With HSE06 ΔSCF on r²SCAN+rVV10 geometries, we obtain for a C atom (in C2H4O2; bonded to 3 H and C) of reacted acetic acid (turned into C3H7O2 (with CH3 from the slab, on Si)) on amorphous SiO2 with 2.1 OSiMe3 and 2.1 OH per nm² (surface coverage 0.69 nm⁻²) (remark: its lab check passed, but had no case like this; one small patch, and a learned potential made the glass; the surface is metastable, as it has a lower form; other products may be lower) a C 1s BE (vs. E_vac of the adsorbate-free surface, one-point calibration to experiment) of 289.71 eV.